Computed values

zinc-blende GaP (F-43m), Nb on Ga's site, charge +1, spin 1/2, about D2d symmetry, nucleus: Ga with 4 P at 2.36 Å, 7.72 Å from the atom with the most spin, mean of 8 alike
functional: DD-PBE0 on HSE06 geometries
net spin within the atom's Voronoi cell: 0.001 electrons

HfO2 (Pca21), C on O's site next to interstitial H, charge 0, spin 1/2, on the O site with 3 Hf at a mean 2.10 Å, about C1 symmetry, nucleus: C with 1 H at 1.10 Å and 3 Hf at 2.14 to 2.29 Å, part of the defect and with the most spin
functional: r2SCAN on HSE06 geometries
remark: this charge is never the stable one; the electron may be partly the host's own
net spin within the atom's Voronoi cell: 0.647 electrons

InP, arsenic atom occupying an indium lattice site, charge +1, spin 1/2, about Td symmetry, nucleus: In with 4 P at 2.55 to 2.56 Å, 6.47 Å from the atom with the most spin, mean of 12 alike
functional: r2SCAN on HSE06 geometries
net spin within the atom's Voronoi cell: 0.000 electrons

zinc-blende Si0.5Ge0.5, silver atom occupying a silicon lattice site, an ordered alloy, charge -2, spin 1/2, about C1 symmetry, nucleus: Ge with 3 Si at 2.37 to 2.39 Å and 1 Ag at 2.49 Å, with the most spin
functional: DD-PBE0 on HSE06 geometries
net spin within the atom's Voronoi cell: 0.221 electrons